ordered Si0.5Ge0.5 (No. 51); WC (remark: doubtful: it includes the strain energy of another functional's geometry); relative energy vs. I212121 ordering 1.515 meV per atom
GeSSe (No. 5), C2 ordering; DFT (PBE) (remark: doubtful: it includes the strain energy of another functional's geometry); relative energy vs. I212121 ordering 1.166 meV per atom
ordered Sn0.125Si0.375Ge0.5 (No. 121); DFT (PBEsol); relative energy vs. I212121 ordering 0.238 meV per atom
SnSSe (No. 9); hybrid DFT (HSE06) (remark: doubtful: it includes the strain energy of another functional's geometry); relative energy vs. I212121 ordering -0.411 meV per atom